formula, system, functional, remark, enthalpy with the Pmma phase taken as zero [meV atom⁻¹]
zincblende Sn0.5Ge0.5, at 6 gigapascals, PW91, doubtful: it includes the strain energy of another functional's geometry, -29.90